According to HSE06-D3(BJ)//r2SCAN+rVV10, the etch step (*Si)SiH3 + HF(g) + H2O(g) → *SiH + H2O(g) + SiH3F(g) (HF breaking the last Si-Si back bond, with H2O as the proton's relay) on (111)-oriented silicon in which every top surface atom carries one H atom (simulation cell of 1.15 nm²) (remark: its k-points omit Γ, so the gap may be too wide) has a lowest unoccupied orbital energy ε_LUMO of the slab relative to E_vac (post-step, any volatile product removed) of -3.42 eV.